DFT results

PBEsol on HSE06 geometries run on α-Al2O3 (R-3c), V_O-C_Al, charge 0, spin 1/2, about C1 symmetry, nucleus: Al with 5 O at 1.85 to 2.00 Å and 1 C at 2.23 Å, 2.23 Å from the atom with the most spin (remark: this charge is never the stable one; the isotropic part lacks core polarization) finished: isotropic ²⁷Al hyperfine coupling a = 87.9 MHz, axial ²⁷Al hyperfine coupling b (A∥ = a + 2b) = 7.31 MHz
HSE06 run on wurtzite AlN, H_i-V_Al, charge 0, spin 1, about Cs symmetry, nucleus: Al with 4 N at 1.87 to 1.89 Å, 1.87 Å from the atom with the most spin, mean of 2 alike, the higher in isotropic coupling's size of 2 such (remark: the isotropic part lacks core polarization) finished: isotropic ²⁷Al hyperfine coupling a = -13.9 MHz, axial ²⁷Al hyperfine coupling b (A∥ = a + 2b) = 0.62 MHz